DFT results

Q: What does DFT-PBE give for Pb₄Se₃SnTe₂ in No. 8?
A: The lattice constant a is 7.745 Å, the lattice constant b is 4.472 Å, the lattice constant c is 18.48 Å, the density is 7.545 g/cm³, the mean distance to the nearest neighbour is 3.117 Å and the β of the conventional cell is 97.99 °.